With GGA-PBEsol, we obtain for Zr2Ti3Ir (R-3m) a lowest q = 0 optical phonon frequency ν_opt (minus sign if imaginary) of 104.5 cm-1, an e-ph resistivity at 300 K (I ∥ ab) of 51.86 μΩ-cm, a c-axis ρe-ph at 300 K of 37.69 μΩ-cm, an electron-phonon mass enhancement parameter λ of 0.362 and an electron mean free path λ (300 K) of 3.678 nm.
Calculations on Fe2CrCSn (P4/mmm, no. 123) (+3% uniaxial strain along [001], other dimensions held) with GGA-PBEsol yield a DOS within ~0.2 eV of EF of 0.933 states/eV per atom, a spin polarisation near the Fermi level of -10.75 %, a maximum spin magnetic moment on a single atom of 1.102 Bohr magnetons, a ΔE vs. the undeformed cell of 14.02 meV per atom and a uniaxial tensile stress (negative in compression) of 12.36 GPa.
With HSE12s+SOC, we obtain for Hf2SiN (P63/mmc, no. 194) a volume per atom of 15 Å3/atom.
Calculations on Cr3Si-type Nb3Sb with SCAN yield a DOS within ~0.4 eV of EF of 0.678 states/eV per atom.
With evGW0@r2SCAN, we obtain for the indium gallium aluminum nitride In3GaAlN5 (R3m, no. 160) a theoretical energy gap of 1.0 eV.
With GGA-PBEsol, we obtain for CV2 (P-3m1, no. 164) (+3.6% shear strain between [0001] and [1-100]) a DOS within ~0.2 eV of EF of 0.536 states/eV per atom, a mean Fermi velocity ⟨vF⟩ of 2.451 10⁵ m/s, a ΔE vs. the undeformed cell of 0.784 meV per atom and a shear stress of 0.036 GPa.
Calculations on MgYFe4 intermetallic (F-43m, no. 216) with rVV10 yield a formation energy of 0.0 eV per atom.
Calculations on HfAu5Al (P4/mmm) with r²SCAN yield a volume per atom of 18 Å3/atom.